DFT results

β-silicon nitride, Pt replacing Si, charge -3, spin 1/2, about C1 symmetry, nucleus: N with 3 Si at 1.72 to 1.77 Å, 3.13 Å from the atom with the most spin by PBEsol on HSE06 geometries => a<sub>iso</sub>(¹⁴N) 7.14 MHz, b(¹⁴N) in A∥ = a + 2b 1.66 MHz, e²Qq/h (¹⁴N) -2.08 MHz, ∫(ρ↑ − ρ↓) dV over the atom's Voronoi cell 0.041 electrons